Calculated properties

Formula, Case, Method, Remark, ¹⁷O quadrupole coupling constant (C_Q) [MHz]
a-InGaZnO4 (cooling rate 270 K/ps), "O atom (bonded to 1 In, 1 Ga and 2 Zn; 3.80 Å from the defect) at an O vacancy (charge 0; the missing O was bonded to 1 In, 1 Ga and 2 Zn; nearest metals Zn at 1.8 Å, Ga at 1.9 Å, In at 2.0 Å, Zn at 2.5 Å and Zn at 3.7 Å)", HSE06 on r2SCAN geometries, such values missed their lab check; a learned potential made the glass, -2.44